Calculated properties

compound & system & functional & remark & thermodynamic charge-state transition energy (-1/-2) measured from the valence band top of amorphous InGa₃Zn₂O₈ [eV] \\
\hline
substitutional Cu on an Ga site near the amorphous Al₂O₃/amorphous InGa₃Zn₂O₈ interface & distance to interface 1 = 0.4 Å, in a-InGa₃Zn₂O₈, O coordination number 4 & HISS & one site in one model; the glass itself may hold the carrier; not converged with the cell's size & 3.22 \\